With r2SCAN+rVV10, we obtain for C18H30Cl2O2P2PtS2 (space group #2) a cohesive energy E_c including the spin-orbit interaction of 4.39 eV/atom.
With DFT-r2SCAN, we obtain for Hf3Mo3AsP2 (space group P-62m) an unscreened plasma energy of the conduction electrons of 2.44 eV, a minimum principal-axis bare plasma energy ħω_p,min of 2.05 eV, a ħω of the lowest plasmon of 21.32 eV, a percentage of solar radiation absorbed by an opaque slab of 49 %, a visible transmittance T_vis at a film thickness of 10 nm of 15 % and a hyperbolic window width of 0.00 eV.